Computed values

r²SCAN run on MnCo7 (Fm-3m) finished: density = 8.680 g/cm³, mean distance to the nearest neighbour = 2.510 Å, lattice constant a = 7.099 Å, mean distance from the Co site to its 12 nearest neighbours = 2.510 Å
GGA-PBEsol run on GeS2 (I41/amd) finished: density = 3.669 g/cm³, mean distance to the nearest neighbour = 2.227 Å, lattice constant a = 5.017 Å, lattice constant c = 9.837 Å, mean distance from the S site to its 3 nearest neighbours = 2.422 Å [observed: GeS2 (phase not stated): density = 2.94 g/cm³ (287 K)]